With transition-state theory on HSE06-D3(BJ)//r2SCAN+rVV10, we obtain for the reaction Si-H* + Mo(PhEt)2 → Si-Mo(PhEt)(PhEt·H)* (Mo(PhEt)2 = bis(ethylbenzene)molybdenum) on α-cristobalite SiO2(101) (Si-H coverage 4.9 nm⁻²) (1.63 nm² slab cell, gas phase at 10 Pa) (remark: r2SCAN+rVV10 missed its lab check on sticking probabilities; a lower path may exist; the saddle may be that of another motion; with estimated vibrations) a Arrhenius activation energy of the reaction from the adsorbed state (250 °C) of 1.90 eV, a log10 of the rate constant of the reaction from the adsorbed state in s⁻¹ (250 °C) of -4.4 and a log10 of the forward rate per site in s⁻¹, ignoring the reverse reaction (250 °C) of -12.1. With transition-state theory on rev-vdW-DF2//r2SCAN+rVV10, we obtain for the reaction C11H26NSi* + H2O → C11H27NOSi + H* at a full inhibitor layer of (dimethylamino)dimethyl(octyl)silane (bound by SiMe2(nOct)(NMe2) → SiC11H26N* + CH3*; 1.3 per nm²) on bare W(110) slab (1.48 nm² slab cell, gas phase at 10 Pa) (remark: r2SCAN+rVV10 missed its lab check on layers' densities and losses; crowded by its periodic images; the adsorbed and transition states count from slightly different forms of the surface; the reference surface relaxed to a lower form) a Arrhenius activation energy of the reaction from the adsorbed state (250 °C) of 1.20 eV and a log10 of the rate constant of the reaction from the adsorbed state in s⁻¹ (250 °C) of 0.8. With transition-state theory on optB88-vdW//r2SCAN+rVV10, we obtain for the reaction O-H* + CoCp(CO)2 → O-Co(CO)2* + CpH (CoCp(CO)2 = dicarbonyl(cyclopentadienyl)cobalt) on TiN(111) + 1 ML O (next-layer N sites) + 1/3 ML H (on O) (0.93 nm² slab cell, gas phase at 10 Pa) (remark: r2SCAN+rVV10 missed its lab check on sticking probabilities; a structure isn't fully relaxed; an approximate top, which may be no true saddle; its electronic state is in doubt; the path was followed in a higher electronic state) a Arrhenius activation energy of the reaction from the adsorbed state (250 °C) of 0.99 eV, a log10 of the rate constant of the reaction from the adsorbed state in s⁻¹ (250 °C) of 4.6, a log10 of the reverse rate constant in s⁻¹ (250 °C) of 11.0 and a log10 of the reaction probability per collision (250 °C) of -6.2. With transition-state theory on HSE06-D3(BJ)//r2SCAN+rVV10, we obtain for the reaction O-H* + Hf(MeCp)2Me(OMe) → O-Hf(MeCp)2Me* + MeOH (Hf(MeCp)2Me(OMe) = methoxo(methyl)bis(methylcyclopentadienyl)hafnium) at a full inhibitor layer of ethanol (bound by EtOH + OH* → C2H5O* + H2O; 5.9 per nm²) on amorphous HfO2 with 6.7 OH per nm² (1.19 nm² cell, gas at 10 Pa) (remark: not checked against measurements; a surface atom is drawn up, over an unknown barrier; an unconfirmed saddle; one patch of a glass that a learned potential made; with estimated vibrations) a Arrhenius activation energy of the reaction from the adsorbed state (250 °C) of 2.99 eV, a log10 of the rate constant of the reaction from the adsorbed state in s⁻¹ (250 °C) of -17.9, a log10 of the reverse rate constant in s⁻¹ (250 °C) of 4.3 and a log10 of the reaction probability per collision (250 °C) of -29.0. Calculations on the reaction Hf(MeCp)2Me2 → Hf(MeCp)2Me* + Me* (Hf(MeCp)2Me2 = dimethylbis(methylcyclopentadienyl)hafnium) at a full inhibitor layer of butanethiol (bound by BuSH → C4H9S* + ½ H2; 6.1 per nm²) on bare Cu(111) (1.48 nm² cell, gas at 10 Pa) with transition-state theory on optB88-vdW//r2SCAN+rVV10 (remark: not checked against measurements; a higher saddle may lie on the way; a surface atom is drawn up, over an unknown barrier; from a constrained structure, not a true saddle; the top may be a constrained point on the way into the layer; with estimated vibrations) yield a Arrhenius activation energy of the reaction from the adsorbed state (250 °C) of 3.34 eV, a log10 of the rate constant of the reaction from the adsorbed state in s⁻¹ (250 °C) of -20.0 and a log10 of the forward rate per site in s⁻¹, ignoring the reverse reaction (250 °C) of -28.8.